{"formula": "Ru(C2H4)F4(ads) on Ru(0001)", "xc": "rev-vdW-DF2", "remark": "some starts fell apart, so it may be short-lived", "d_min(Ru_ads-Ru_surf) [Å]": 2.63, "minimum bond length from adsorbed-species fluorine to surface ruthenium [Å]": 2.08, "longest Ru-C bond length in the adsorbate [Å]": 2.19, "length of the C–C bond in the adsorbed state [Å]": 1.40, "longest Ru-F bond length in the adsorbate [Å]": 2.07}